Computed values

Formula; Space group; Theory; Energy of formation [eV/atom]
Zn7S3Se2Te2; Imm2; PBE; -0.65